α-Al₂O₃ (space group R3̄c), bromine substituting for oxygen, total magnetic moment 0 μB for q = +5 and 1 μB for q = +4 by DFT-r2SCAN (remark: it has rearranged away from the named sites; one charge is never the lowest (negative U); an unsure charge correction; such energies were too low in their lab check) => photon energy of vertical emission on electron capture at charge +5, if radiative 4.80 eV, Franck-Condon photoionization energy for hole release from charge +5 2.35 eV